DFT results

Q: What does PET-OMAD-S (machine-learned potential) give for CoSi2 (cobalt disilicide) (space group I4/mcm, No. 140) (at 6 GPa) (remark: without LO-TO splitting)?
A: The top optical phonon is 449 cm-1.

Task: estimate the AM05 result for CsKPdBr4 (space group I-4m2).
Answer: bulk modulus 8 GPa

Q: What does PBEsol+DMFT give for HfNiAl5 (space group P4/mmm, No. 123)?
A: The largest lasting moment of a d shell in the paramagnet is 0.006 μB, the largest instantaneous moment of a d shell is 0.936 μB and the mass enhancement of the quasiparticles is 1.024.

Task: estimate the PET-OMat-S (machine-learned potential) result for SnGe (space group C2/m, No. 12) (remark: without LO-TO splitting).
Answer: top optical phonon 248 cm-1